DFT results

Al2O3 (amorphous, 7.2 surface F per nm²), surface Al atom (bonded to F and 3 O, and to O of the adsorbate; 1.5 Å below the adsorbate-free surface's top heavy atom) beside intact adsorbed AlMe2(OiPr), θ = 0.90 nm⁻² by PBEsol ΔSCF on r2SCAN+rVV10 geometries (remark: its lab check passed, but had no case like this; one small patch, and a learned potential made the glass; the surface is metastable, as it has a lower form; a bond of the surface opens) → Al 2p3/2 binding energy shift relative to the substrate peak 0.35 eV
Si0.5Ge0.5(100), with OH on each dimer's Si and H on its Ge, on alternate sides of the row, band of the Ge-H stretch of GeH bonded to three Si (one mode per cell) at the reacting site before the step O-H* + MoO2Cl2 → O-MoO2Cl* + HCl, 1.2 nm² surface cell by rev-vdW-DF2 (remark: one random arrangement of the alloy) → harmonic frequency 1956 cm^-1
beta-Si3N4, Hf dopant on a Si site next to a Si antisite on the N site, lowest-energy configuration for each charge state by r2SCAN (remark: the supercell may bias an open shell's anisotropy; not checked against measurements) → minimum principal component of the elastic dipole tensor, charge state -2, Fermi level at the valence band maximum (positive for expansion) 14.1 eV, elastic dipole P_mid (intermediate eigenvalue, positive for outward expansion of the crystal), charge -2, EF = VBM 19.0 eV, maximum principal elastic dipole, charge -2, EF − E_VBM = 0 (positive for expansion) 37.1 eV
4H-SiC, B dopant on a C site next to an interstitial F atom, 4H polytype, charge -1, spin 1/2, on the quasi-cubic site of C, about Cs symmetry, nucleus: F with 3 Si at 1.88 to 1.93 Å and 1 B at 2.14 Å, part of the defect, 2.14 Å from the atom with the most spin by HSE06 (remark: this charge is never the stable one; in a test radical the isotropic part was over 25% off the all-electron value) → smallest-magnitude principal value of the ¹⁹F hyperfine tensor 195 MHz, principal value of A(¹⁹F) with the second-largest magnitude 203 MHz, ¹⁹F principal hyperfine coupling constant (largest in magnitude) 824 MHz, core-polarisation correction to a_iso(¹⁹F) -146 MHz